| crystal | space group | method | softest optical mode frequency at q = 0 (negative if unstable) [cm-1] |
|---|---|---|---|
| BaPbMo₂O₈ | I-4, No. 82 | MACE-MPA-0 (machine-learned potential) | 12.48 |